DFT results

We ran DFT (LDA) on the (0001) surface of hexagonal Na3Bi in P63/mmc (5.6 Å film) (remark: doubtful: it includes the strain energy of another functional's geometry) and found that its specific surface energy is 0.40 J/m². We ran WC on the (11-20) surface of wurtzite GaAs in P63mc (4.0 Å film) (remark: doubtful: it includes the strain energy of another functional's geometry) and found that its specific surface energy is 0.53 J/m². Experiment gives GaAs (F-43m) a surface energy of 0.76 J/m² ((110) face, fracture surface energy). We ran DFT (r2SCAN) on the (100) surface of SrFe2As2 in I4/mmm (4.0 Å film) (remark: doubtful: it includes the strain energy of another functional's geometry) and found that its specific surface energy is 1.20 J/m². We ran DFT-PBEsol on the (001) facet of rutile HfO<sub>2</sub> in P4<sub>2</sub>/mnm, #136 (film thickness 8.0 Å) and found that its specific surface energy is 2.19 J/m². We ran DFT-PBEsol on the (110) facet of orthorhombic Ni<sub>2</sub>CuAl in Pmm2, #25 (film thickness 8.3 Å) and found that its specific surface energy is 1.65 J/m². We ran MACE-MPA-0 (machine-learned potential) on the (11-20) facet of trigonal MgCdSSe in P3m1, #156 (film thickness 12.5 Å) and found that its specific surface energy is 0.31 J/m². We ran revPBE on the (001) facet of orthorhombic W<sub>2</sub>Re in Fmmm, #69 (film thickness 13.2 Å) (remark: doubtful: it includes the strain energy of another functional's geometry) and found that its specific surface energy is 3.28 J/m². When the (111) facet of B32 LiZn (film thickness 14.2 Å) is calculated with DFT (LDA) (remark: doubtful: it includes the strain energy of another functional's geometry), the specific surface energy is 0.85 J/m².